Calculated properties

formula, space group, case, functional, D(E_F) [states/eV per atom]
CoPt₃Sn₄, #160, -, r²SCAN, 0.473
NiWNb₂Mo₄, #123, +1.5% biaxial strain parallel to (001), GGA-PBEsol, 1.263